Simulation summary

KBr3(1 1 0) surface (P-1, No. 2), film 10.9 angstroms in thickness | DFT (PBEsol) | mean distance to the nearest neighbour: 2.719 Å | distance between the film's outermost nuclei: 10.26 Å | shortest distance between two atoms: 2.485 Å
YPd7Si2 (I4/mmm), (100) surface, 8.0 Å film | DFT (r2SCAN) | mean distance to the nearest neighbour: 2.494 Å | distance between the film's outermost nuclei: 6.246 Å | shortest distance between two atoms: 2.402 Å
Al3CuCo(11-20) surface (R3m, No. 160), film 8.2 angstroms in thickness | DFT (PBEsol) | mean distance to the nearest neighbour: 2.452 Å | distance between the film's outermost nuclei: 7.047 Å | shortest distance between two atoms: 2.272 Å
Y2MgBaO5(1 0 0) surface (Immm, No. 71), film 5.6 angstroms in thickness | hybrid DFT (HSE06) | mean distance to the nearest neighbour: 2.163 Å | distance between the film's outermost nuclei: 4.321 Å | shortest distance between two atoms: 1.910 Å
BaZn2InSn (P4/nmm), (100) surface, 9.3 Å film | DFT (r2SCAN) | mean distance to the nearest neighbour: 2.892 Å | distance between the film's outermost nuclei: 7.277 Å | shortest distance between two atoms: 2.640 Å
Sr2Cu2CoO2Se2 (I4/mmm), (100) surface, 7.8 Å film | DFT (PBEsol) | mean distance to the nearest neighbour: 2.238 Å | distance between the film's outermost nuclei: 6.649 Å | shortest distance between two atoms: 1.877 Å
NiNbGe(0 1 0) surface (Pnma, No. 62), film 5.6 angstroms in thickness | DFT (r2SCAN) | mean distance to the nearest neighbour: 2.417 Å | distance between the film's outermost nuclei: 4.309 Å | shortest distance between two atoms: 2.327 Å
fluorite-type Sn2Pt(1 1 0) surface (Fm-3m, No. 225), film 9.1 angstroms in thickness | DFT (r2SCAN) | mean distance to the nearest neighbour: 2.726 Å | distance between the film's outermost nuclei: 7.015 Å | shortest distance between two atoms: 2.644 Å
BaPtGa (P213), (001) surface, 3.4 Å film | DFT (r2SCAN) | mean distance to the nearest neighbour: 2.598 Å | distance between the film's outermost nuclei: 2.050 Å | shortest distance between two atoms: 2.402 Å
CuP2(0 0 1) surface (P2_1/c, No. 14), film 10.3 angstroms in thickness | DFT (r2SCAN) | mean distance to the nearest neighbour: 2.204 Å | distance between the film's outermost nuclei: 9.347 Å | shortest distance between two atoms: 2.135 Å
ZnCu5Au4, (100)-oriented film, around 13 Å in thickness, indices relative to the ordered structure's axes, outermost Au exchanged for Hg | DFT (PBEsol) | mean distance to the nearest neighbour: 2.582 Å | height between the outermost atoms: 12.48 Å | distance from a replaced site to the nearest atom of the rest of the film: 2.614 Å
GaScMg(0 0 1) surface (Pnma, No. 62), film 12.5 angstroms in thickness | DFT (r2SCAN) | mean distance to the nearest neighbour: 2.764 Å | distance between the film's outermost nuclei: 11.60 Å | shortest distance between two atoms: 2.671 Å
MoO2, (111)-oriented film, approximately 8 Å thick, with S on the outermost O sites | DFT (PBEsol) | mean distance to the nearest neighbour: 2.161 Å | height between the outermost atoms: 8.426 Å | distance from a replaced site to the nearest atom of the rest of the film: 2.480 Å
Ga2HfY2(1 0 0) surface (P4/mbm, No. 127), film 7.3 angstroms in thickness | DFT (r2SCAN) | mean distance to the nearest neighbour: 2.761 Å | distance between the film's outermost nuclei: 5.896 Å | shortest distance between two atoms: 2.575 Å
MgCa2Se3(1 0 0) surface (Immm, No. 71), film 8.1 angstroms in thickness | hybrid DFT (HSE06) | mean distance to the nearest neighbour: 2.688 Å | distance between the film's outermost nuclei: 6.364 Å | shortest distance between two atoms: 2.520 Å
Cd5S2SeTe2(0 1 0) surface (Cm, No. 8), film 6.5 angstroms in thickness | hybrid DFT (HSE06) | mean distance to the nearest neighbour: 2.569 Å | distance between the film's outermost nuclei: 5.037 Å | shortest distance between two atoms: 2.469 Å
PtIr8(1 0 1) surface (I4/mmm, No. 139), film 13.9 angstroms in thickness | DFT (r2SCAN) | mean distance to the nearest neighbour: 2.628 Å | distance between the film's outermost nuclei: 12.38 Å | shortest distance between two atoms: 2.561 Å
PtBaTeO6(11-20) surface (P312, No. 149), film 7.9 angstroms in thickness | hybrid DFT (HSE06) | mean distance to the nearest neighbour: 1.966 Å | distance between the film's outermost nuclei: 7.380 Å | shortest distance between two atoms: 1.809 Å
Co3Al2Si (P4/mmm), (110) surface, 3.9 Å film | DFT (r2SCAN) | mean distance to the nearest neighbour: 2.402 Å | distance between the film's outermost nuclei: 2.054 Å | shortest distance between two atoms: 2.352 Å